Computed values

1. ferroelectric orthorhombic zirconium(IV) oxide, lithium at the zirconium position: HSE06 nearest-neighbor Li-O distance (charge state -3) 2.02 angstrom, Li displacement from the ideal lattice site, charge state -3 0.33 angstrom